Computed values

r2SCAN predicts that Cu₁₂Be₃Si₄ (I4̄3d, No. 220) has a bulk modulus of 161 GPa.

Boltzmann transport at a constant relaxation time (r2SCAN's bands fitted to HSE06's, with spin-orbit coupling) gives Li₃ScTi₄Co₂Ni₃Ge₅ (C2, No. 5) a conductivity mass with 10²¹ holes per cm³ at 600 K of 1.91 mₑ, a Seebeck coefficient with 10²¹ holes per cm³ at 600 K from the bands alone of 189 μV/K, a ratio of the best axis's peak power factor with electrons at 600 K to the worst axis's at that doping of 4.3, a ratio of the best axis's peak power factor with holes at 600 K to the worst axis's at that doping of 1.2, a complexity factor with 10²¹ electrons per cm³ at 600 K of 1.0 and a complexity factor with 10²¹ holes per cm³ at 600 K of 3.5.